Formula & Case & Method & Remark & ¹⁷O quadrupole coupling C_Q (eQV_zz/h) [MHz] \\
\hline
amorphous InGaZnO$_4$ quenched at 3 K/ps & O atom (bonded to 1 In, 1 Ga and 1 Zn; 2.64 Å from the defect) at interstitial H (charge -1; as H on metal; nearest metals Zn at 1.7 Å, Zn at 1.9 Å, In at 2.2 Å, Ga at 2.7 Å and Ga at 3.1 Å) & LAK on r2SCAN geometries & such values missed their lab check; a learned potential made the glass; usually not the lowest form at this charge; includes a lasting rearrangement of the glass & 5.06 \\